DFT results

Formula	Symmetry	Functional	Mass per unit volume [g cm⁻³]	Formation energy ΔE_cp relative to the most competing phases [meV atom⁻¹]	Cohesive energy (E_coh) [eV per atom]	DOS at E_F [per eV per atom]
Mo3Si2V3	#155	r²SCAN	7.58	-23	5.54	0.38